compound & space group & system & method & e²qQ/h of ²⁷Al [MHz] & spin density integrated over the atom's Voronoi cell [electrons] \\
\hline
wurtzite AlN & P63mc & Be on Al's site next to S on N's site, charge +1, spin 1/2, about Cs symmetry, nucleus: Al with 4 N at 1.87 to 1.90 Å, 1.9 Å from the atom with the most spin, mean of 2 alike & DD-PBE0 on HSE06 geometries & 4.93 & -0.001 \\
α-Al2O3 & R-3c & Ga on Al's site next to interstitial Cu, charge +2, spin 1/2, about C1 symmetry, nucleus: Al with 6 O at 1.81 to 2.00 Å and 1 Cu at 2.24 Å, 2.24 Å from the atom with the most spin & r2SCAN on HSE06 geometries & -1.93 & -0.003 \\